Formula, Symmetry, Case, Method, Remark, Work function [eV]
Mn3Pt, #221, "(311) slab, 5.4 Å slab", PBEsol, doubtful, 4.31
Zr4AsN2S, #187, "(11-20) slab, 5.1 Å slab", LDA, -, 3.83
Nb4GaGe, #124, "(101) slab, 8.0 Å slab", optB88-vdW, -, 4.18
Ta3V2C5, -, "(100) film, about 9 Å thick ({211} on the underlying cubic axes), with W for the outermost Ta", r2SCAN, -, 4.48
Ta2Nb, -, "(10-10)-oriented slab, roughly 12 Å in thickness, a {211} face of the cubic parent, outermost tantalum substituted with zirconium", SCAN+rVV10, -, 3.35
LaZnNiGe2, #119, "(100) slab, 6.2 Å slab", PBEsol, -, 4.01
Ta3Mo, #11, "(100) slab, 10.6 Å slab", r2SCAN+SOC, -, 3.92
Nb8Mo, #139, "(110) slab, 13.8 Å slab", r2SCAN, -, 4.58
BaGa5, -, "(10-10)-oriented slab, approx. thickness 8 Å, Au instead of the outermost Ga", HSE06, -, 3.74
Zr2AuAg, #139, "(100) slab, 4.2 Å slab", PBEsol, -, 3.76
V2Ir3Zn, #123, "(110) slab, 7.9 Å slab", PBEsol, -, 4.97
RbSb2, #12, "(110) slab, 4.0 Å slab", mBEEF, -, 3.44